When SnZrS4 in P-3m1 is calculated with PET-OMAD-S+D3(BJ) (machine-learned potential), the V/N is 21 Å^3/atom.